formula & system & method & remark & energy required to remove the adatom from the surface to vacuum as a free atom [eV] \\
\hline
single adatom of Mg on a one-layer-thick WSe$_2$ sheet & unreacted with the surface & HSE06+D3(BJ)//r2SCAN+rVV10 & the same calculation in r2SCAN+rVV10 missed its lab check; the program warned about an electronic state & 0.41 \\
single Rh adatom on α-cristobalite SiO2(101) with 4.9 Si-H per nm² & reactive adsorption included & PBEsol & the same calculation in r2SCAN+rVV10 missed its lab check; it reacts with the surface, and a lower structure may well be missing & 3.32 \\
one silver atom adsorbed on the bare (0001) face of β-phase Si$_3$N$_4$ & unreacted with the surface & PBEsol & the same calculation in r2SCAN+rVV10 missed its lab check; the surface is metastable, as it has a lower form & 2.42 \\
single Cu adatom on θ-TaN(0001), with a full layer of NH in the places of the next N & unreacted with the surface & RPBE & the same calculation in r2SCAN+rVV10 missed its lab check; an idealized termination & 0.83 \\
one W atom adsorbed on the bare (0001) surface of α-Al$_2$O$_3$ & unreacted with the surface & HSE06+D3(BJ)//r2SCAN+rVV10 & the same calculation in r2SCAN+rVV10 missed its lab check & 2.20 \\
W monomer on the bare TiN(111) surface with Ti termination & unreacted with the surface & r2SCAN+rVV10 & this method missed its lab check; the program warned about an electronic state; the slab's magnetism may be an artefact & 5.40 \\
isolated Ru_ad on H:Si(100)-(2×1) (one Si–H bond per dimer atom) & reactive adsorption included & HSE06+D3(BJ)//r2SCAN+rVV10 & the same calculation in r2SCAN+rVV10 missed its lab check; an atom lies within the surface; it reacts with the surface, and a lower structure may well be missing & 4.17 \\
single Ru adatom on monolayer h-BN & unreacted with the surface & PBEsol & the same calculation in r2SCAN+rVV10 missed its lab check & 1.62 \\
a single Co adatom on bare GaAs(110) & including any reaction with the surface & r2SCAN+rVV10 & this method missed its lab check; it reacts with the surface, and a lower structure may well be missing & 3.09 \\
single Mo adatom on bare bixbyite In2O3(111) & reactive adsorption included & r2SCAN+rVV10 & this method missed its lab check; it reacts with the surface, and a lower structure may well be missing & 4.24 \\
single adatom of Ni on a one-layer-thick WS$_2$ sheet & unreacted with the surface & PBEsol & the same calculation in r2SCAN+rVV10 missed its lab check & 3.80 \\
a single Ni adatom on bare AlN(10-10) & unreacted with the surface & rev-vdW-DF2 & the same calculation in r2SCAN+rVV10 missed its lab check; the program warned about an electronic state & 2.86 \\